Computed values

compound; symmetry; functional; compression modulus [GPa]
monoclinic Al7Au4Y3; C2/m, #12; r2SCAN; 107
tetragonal Al3NbNi12; P4/mmm, #123; r2SCAN; 209
NiRh2InB; P4/mmm; r2SCAN; 205
LaSc5Rh4; P4/mmm; r2SCAN; 91
tetragonal BiSbY2; I41/amd, #141; r2SCAN+rVV10; 63
orthorhombic Ge6La5; Cmmm, #65; r2SCAN; 68
monoclinic AlO9V3; C2/c, #15; r2SCAN; 50
tetragonal B2Fe2Hf; I4/mmm, #139; r2SCAN; 231
orthorhombic Ca3In2Y; Pmc21, #26; r2SCAN; 36
orthorhombic AuGaInZr; Pmmm, #47; r2SCAN; 116
ScMg2Sn; P4/mmm; r2SCAN; 61
TiAlGe; Cmcm; r2SCAN; 118
rhombohedral ordered BaSe0.5S0.5; R-3m, #166; r2SCAN+rVV10; 44
orthorhombic P3PdSi2; Imm2, #44; r2SCAN; 109
orthorhombic Ga2GeRu3; Cmmm, #65; r2SCAN; 228
orthorhombic Au2Pd5Sc; Pbam, #55; r2SCAN; 166